DFT results

Crystal, Case, Functional, Remark, Result
Fe_3 cluster on W(110) with a 1/2 ML (2×1) O overlayer in threefold hollows, "lowest-energy configuration found, surface reaction allowed", r2SCAN+rVV10, "it reacts with the surface, and a lower structure may well be missing", "min. d(Fe–Fe), intracluster 2.54 Å; minimum distance to surface O atoms 1.81 Å; Σq_Bader over the cluster atoms 1.80 e; m_s of the cluster (Hirshfeld, net) 2.7 μB; cluster–support adhesion energy, E_adh (gas-phase cluster fixed in the adsorbed geometry as reference, positive for binding) 8.34 eV"
Fe_2 on hydroxylated m-HfO2(-111) (2.3 terminal and 2.3 bridging OH groups per nm²), most stable of the structures adsorbed flat, r2SCAN+rVV10, -, "min. d(Fe–Fe), intracluster 2.20 Å; minimum distance to surface O atoms 2.00 Å; Σq_Bader over the cluster atoms 0.44 e; m_s of the cluster (Hirshfeld, net) 6.2 μB; cluster–support adhesion energy, E_adh (gas-phase cluster fixed in the adsorbed geometry as reference, positive for binding) 3.26 eV"
4-atom Fe cluster on α-SiO2(101) (cristobalite) with a surface F density of 4.9 nm⁻², most stable of the structures adsorbed flat, r2SCAN+rVV10, -, "min. d(Fe–Fe), intracluster 2.22 Å; minimum distance to surface F atoms 2.43 Å; Σq_Bader over the cluster atoms 0.15 e; m_s of the cluster (Hirshfeld, net) 13.9 μB; cluster–support adhesion energy, E_adh (gas-phase cluster fixed in the adsorbed geometry as reference, positive for binding) 0.52 eV"